DFT results

We ran HSE12s on Au₂AgIn₂Sn (P4̄m2, No. 115) (-0.75% (001) biaxial strain) and found that its atomic volume is 23 Å³ per atom.
We ran HSE12 on Ba3Sr3S2Se4 (C2) and found that its computed minimum vertical band gap is 3.586 eV.